We ran r²SCAN on an O atom (neighbours Ga at 1.86 Å (which has 4 O), Zn at 2.01 Å (4 O), Zn at 2.04 Å (4 O), In at 2.23 Å (4 O); 3.32 Å from the defect) at an O vacancy with one H 3.3 Å away (charge -1; as H on metal; the missing O was bonded to 2 In and 2 Zn; the metals nearest to the vacant site are In at 1.6 Å, Zn at 1.8 Å, Zn at 2.0 Å, Zn at 2.3 Å and Zn at 3.6 Å) in amorphous In-Ga-Zn oxide (In:Ga:Zn = 5:1:6) (remark: such values missed their lab check; a learned potential made the glass; it may ionize in a larger cell; metals trap two of the electrons, and in HSE06 such forms are almost never as stable as charge +1; the sign means little, as η is near 1) and found that its electric quadrupole coupling constant C_Q of the O-17 nucleus is -2.06 MHz and its electric field gradient asymmetry parameter is 0.86.
When an O atom (neighbours Zn at 1.89 Å (which has 4 O), Zn at 1.95 Å (4 O), Zn at 1.98 Å (4 O), Zn at 2.05 Å (4 O); 3.9 Å from the defect) at an O vacancy (charge +2; the missing O was bonded to 2 In and 2 Zn; nearest metals In at 2.2 Å, Zn at 2.2 Å, In at 2.4 Å, Zn at 2.5 Å and Zn at 3.2 Å) in amorphous InZnO_x (In/Zn = 1/5) is calculated with HSE06 on r2SCAN geometries (remark: such values missed their lab check; a learned potential made the glass; the structure isn't a minimum in HSE06), the electric quadrupole coupling constant C_Q of the O-17 nucleus is -1.75 MHz and the electric field gradient asymmetry parameter is 0.80.
When an O atom (bonded to 1 In and 2 Ga; 2.98 Å from the defect) at an O vacancy (charge +2; the missing O was bonded to 2 In and 1 Ga; nearest metals Ga at 2.1 Å, In at 2.2 Å, In at 2.4 Å, Ga at 2.9 Å and Ga at 3.4 Å) in amorphous In-Ga oxide (In:Ga = 1:2) is calculated with HSE06 on r2SCAN geometries (remark: such values missed their lab check; a learned potential made the glass), the electric quadrupole coupling constant C_Q of the O-17 nucleus is 6.37 MHz.
We ran HSE06 on r2SCAN geometries on an O atom (bonded to 1 Ga and 3 Zn; 2.55 Å from the defect) (the higher in coupling of 2 such) at an O vacancy with one H 2.4 Å away (charge -1; as H on metal; the missing O was bonded to 4 Zn; the metals nearest to the vacant site are Zn at 1.6 Å, Zn at 1.6 Å, Zn at 1.8 Å, Zn at 2.3 Å and Zn at 3.2 Å) in amorphous GaZnO_x (Ga/Zn = 1/5) (remark: such values missed their lab check; a learned potential made the glass; the structure isn't a minimum in HSE06; it may ionize in a larger cell; metals trap two of the electrons, and in HSE06 such forms are almost never as stable as charge +1) and found that its electric quadrupole coupling constant C_Q of the O-17 nucleus is 3.47 MHz.
We ran r²SCAN on an O atom (of a hydroxyl; neighbours Ga at 1.88 Å (which has 4 O), Ga at 1.88 Å (5 O); H at 1.015 Å; 1.01 Å from the defect) at interstitial H (charge -1; as a hydroxyl; nearest metals Ga at 2.4 Å, Ga at 2.4 Å, Ga at 2.5 Å, Ga at 3.0 Å and Ga at 3.2 Å) in amorphous Ga2O3 (a-Ga2O3) (remark: such values missed their lab check; a learned potential made the glass; metals trap two of the electrons) and found that its electric quadrupole coupling constant C_Q of the O-17 nucleus is 7.02 MHz and its electric field gradient asymmetry parameter is 0.47.
We ran r²SCAN on an O atom (bonded to 2 In and 1 Ga at 1.80 to 2.10 Å) in amorphous InGaZnO_x (In/Ga/Zn molar ratio 10/1/1) (quenched sample no. 6, free of defects) (remark: such values missed their lab check; a learned potential made the glass) and found that its electric quadrupole coupling constant C_Q of the O-17 nucleus is 5.26 MHz and its electric field gradient asymmetry parameter is 0.44.
We ran HSE06 on r2SCAN geometries on an O atom (bonded to 2 Ga and 1 Zn; 3.76 Å from the defect) at an O vacancy (charge 0; the missing O was bonded to 3 Ga; nearest metals Ga at 1.5 Å, Ga at 1.6 Å, Ga at 2.8 Å, Ga at 3.1 Å and Ga at 3.7 Å) in amorphous GaZnO_x (Ga/Zn = 5/1) (remark: such values missed their lab check; a learned potential made the glass) and found that its electric quadrupole coupling constant C_Q of the O-17 nucleus is 4.88 MHz.
When an O atom (bonded to 4 Zn at 1.94 to 2.05 Å) in amorphous InZnO_x (In/Zn = 1/3) (quenched sample no. 5, free of defects) is calculated with HSE06 on r2SCAN geometries (remark: such values missed their lab check; a learned potential made the glass; the sign means little, as η is near 1), the electric quadrupole coupling constant C_Q of the O-17 nucleus is -2.39 MHz.
We ran r²SCAN on an O atom (bonded to 3 Ga; 2.52 Å from the defect) at an O vacancy (charge +2; the missing O was bonded to 2 In and 2 Ga; nearest metals Ga at 1.7 Å, Ga at 2.2 Å, In at 2.5 Å, In at 2.9 Å and Ga at 3.1 Å) in amorphous InGaO_x (In/Ga = 1/5) (remark: such values missed their lab check; a learned potential made the glass; includes a lasting rearrangement of the glass) and found that its electric quadrupole coupling constant C_Q of the O-17 nucleus is 3.70 MHz and its electric field gradient asymmetry parameter is 0.62.
We ran r²SCAN on an O atom (bonded to 1 In and 2 Zn; 3.73 Å from the defect) at an O vacancy holding one H (charge +1; as H on metal; the missing O was bonded to 4 In; nearest metals In at 2.1 Å, In at 2.2 Å, In at 2.4 Å, In at 2.8 Å and Zn at 3.7 Å) in amorphous InZnO_x (In/Zn = 2/1) (remark: such values missed their lab check; a learned potential made the glass; the structure isn't a minimum in HSE06) and found that its electric quadrupole coupling constant C_Q of the O-17 nucleus is 4.34 MHz and its electric field gradient asymmetry parameter is 0.30.
We ran r²SCAN on an O atom (bonded to 2 In and 1 Ga at 1.82 to 2.17 Å) in amorphous InGaO_x (In/Ga = 2/1) (quenched sample no. 8, free of defects) (remark: such values missed their lab check; a learned potential made the glass) and found that its electric quadrupole coupling constant C_Q of the O-17 nucleus is 3.37 MHz and its electric field gradient asymmetry parameter is 0.19.
We ran HSE06 on r2SCAN geometries on an O atom (bonded to 3 Ga; 3.08 Å from the defect) at an O vacancy (charge +2; the missing O was bonded to 3 Ga; nearest metals Ga at 2.0 Å, Ga at 2.5 Å, Ga at 3.1 Å, Ga at 3.5 Å and Ga at 3.5 Å) in amorphous GaZnO_x (Ga/Zn = 2/1) (remark: such values missed their lab check; a learned potential made the glass) and found that its electric quadrupole coupling constant C_Q of the O-17 nucleus is 5.91 MHz.
When an O atom (bonded to 1 In and 2 Ga at 1.85 to 2.22 Å) in amorphous In-Ga-Zn oxide (In:Ga:Zn = 1:2:1) (defect-free, quenched sample 7) is calculated with HSE06 on r2SCAN geometries (remark: such values missed their lab check; a learned potential made the glass), the electric quadrupole coupling constant C_Q of the O-17 nucleus is 5.78 MHz.
We ran HSE06 on r2SCAN geometries on an O atom (bonded to 2 In and 1 Zn; 3.68 Å from the defect) at two interstitial H from a split H2 (charge 0; as one H on metal and a hydroxyl; the metals nearest to either H are In at 1.8 Å, Zn at 2.3 Å, In at 2.6 Å, In at 2.8 Å and In at 3.2 Å) in amorphous InZnO_x (In/Zn = 5/1) (remark: such values missed their lab check; a learned potential made the glass) and found that its electric quadrupole coupling constant C_Q of the O-17 nucleus is 2.87 MHz.
When an O atom (bonded to 3 Ga; 2.89 Å from the defect) at interstitial H (charge -1; as a hydroxyl; nearest metals Zn at 2.4 Å, Ga at 2.4 Å, Ga at 2.4 Å, Ga at 2.5 Å and Ga at 2.7 Å) in amorphous In-Ga-Zn oxide (In:Ga:Zn = 1:4:1) is calculated with HSE06 on r2SCAN geometries (remark: such values missed their lab check; a learned potential made the glass; metals trap two of the electrons, and in HSE06 such forms are almost never as stable as charge +1; includes a lasting rearrangement of the glass), the electric quadrupole coupling constant C_Q of the O-17 nucleus is 5.59 MHz.
We ran HSE06 on r2SCAN geometries on an O atom (bonded to 1 In and 2 Zn at 1.94 to 2.06 Å) in amorphous InGaZnO_x (In/Ga/Zn molar ratio 2/1/3) (quenched sample no. 4, free of defects) (remark: such values missed their lab check; a learned potential made the glass) and found that its electric quadrupole coupling constant C_Q of the O-17 nucleus is -3.70 MHz.
We ran HSE06 on r2SCAN geometries on an O atom (bonded to 2 In and 1 Ga at 1.84 to 2.22 Å) in amorphous InGaZnO_x (In/Ga/Zn molar ratio 3/2/1) (quenched sample no. 6, free of defects) (remark: such values missed their lab check; a learned potential made the glass) and found that its electric quadrupole coupling constant C_Q of the O-17 nucleus is 5.75 MHz.
We ran r²SCAN on an O atom (bonded to 2 In and 1 Ga; 3.65 Å from the defect) at interstitial H (charge -1; as H on metal; nearest metals Zn at 1.6 Å, In at 1.9 Å, In at 3.0 Å, In at 3.4 Å and In at 3.5 Å) in amorphous InGaZnO_x (In/Ga/Zn molar ratio 3/1/1) (remark: such values missed their lab check; a learned potential made the glass; usually not the lowest form at this charge) and found that its electric quadrupole coupling constant C_Q of the O-17 nucleus is 4.00 MHz and its electric field gradient asymmetry parameter is 0.88.
We ran r²SCAN on an O atom (bonded to 3 In and 1 Ga; 2.37 Å from the defect) at interstitial H (charge +1; as a hydroxyl; nearest metals In at 2.4 Å, In at 2.6 Å, Ga at 2.8 Å, In at 2.8 Å and In at 3.0 Å) in amorphous In-Ga oxide (In:Ga = 3:1) (remark: such values missed their lab check; a learned potential made the glass; includes a lasting rearrangement of the glass) and found that its electric quadrupole coupling constant C_Q of the O-17 nucleus is 3.08 MHz and its electric field gradient asymmetry parameter is 0.48.
When an O atom (bonded to 1 Ga and 2 Zn; 3.42 Å from the defect) at an O vacancy holding two H (charge +2; as one H on metal and a hydroxyl; the missing O was bonded to 2 Ga and 1 Zn; nearest metals Zn at 1.7 Å, Ga at 1.8 Å, Ga at 3.0 Å, Ga at 3.1 Å and Ga at 3.6 Å) in amorphous Ga-Zn oxide (Ga:Zn = 1:1) is calculated with LAK on r2SCAN geometries (remark: such values missed their lab check; a learned potential made the glass; includes a lasting rearrangement of the glass), the electric quadrupole coupling constant C_Q of the O-17 nucleus is 4.11 MHz.
When an O atom (bonded to 1 In, 1 Ga and 1 Zn; 2.61 Å from the defect) at interstitial H (charge -1; as H on metal; nearest metals In at 1.8 Å, Zn at 1.9 Å, Ga at 2.7 Å, Zn at 2.8 Å and In at 3.6 Å) in amorphous InGaZnO_x (In/Ga/Zn molar ratio 2/1/2) is calculated with LAK on r2SCAN geometries (remark: such values missed their lab check; a learned potential made the glass; usually not the lowest form at this charge; includes a lasting rearrangement of the glass), the electric quadrupole coupling constant C_Q of the O-17 nucleus is 5.68 MHz.
When an O atom (bonded to 2 In and 2 Ga; 3.76 Å from the defect) at interstitial H (charge -1; as a hydroxyl; nearest metals Ga at 2.4 Å, In at 2.7 Å, In at 2.8 Å, Ga at 3.0 Å and Ga at 3.1 Å) in amorphous InGaO_x (In/Ga = 1/1) is calculated with LAK on r2SCAN geometries (remark: such values missed their lab check; a learned potential made the glass; it may ionize in a larger cell; metals trap two of the electrons, and in HSE06 such forms are almost never as stable as charge +1), the electric quadrupole coupling constant C_Q of the O-17 nucleus is 2.28 MHz.
When an O atom (bonded to 4 In; 3.27 Å from the defect) at interstitial H (charge -1; as a hydroxyl; nearest metals In at 2.6 Å, In at 2.7 Å, In at 2.7 Å, In at 2.8 Å and In at 2.9 Å) in amorphous In2O3 (a-In2O3) is calculated with HSE06 on r2SCAN geometries (remark: such values missed their lab check; a learned potential made the glass; it may ionize in a larger cell; metals trap two of the electrons, and in HSE06 such forms are almost never as stable as charge +1; includes a lasting rearrangement of the glass), the electric quadrupole coupling constant C_Q of the O-17 nucleus is -3.42 MHz.
When an O atom (bonded to 2 In and 1 Ga; 3.78 Å from the defect) at interstitial H (charge -1; as a hydroxyl; nearest metals Ga at 2.4 Å, Ga at 2.5 Å, In at 2.6 Å, Ga at 2.7 Å and In at 2.9 Å) in amorphous InGaZnO_x (In/Ga/Zn molar ratio 2/3/1) is calculated with r²SCAN (remark: such values missed their lab check; a learned potential made the glass; it may ionize in a larger cell; metals trap two of the electrons, and in HSE06 such forms are almost never as stable as charge +1), the electric quadrupole coupling constant C_Q of the O-17 nucleus is 5.56 MHz and the electric field gradient asymmetry parameter is 0.47.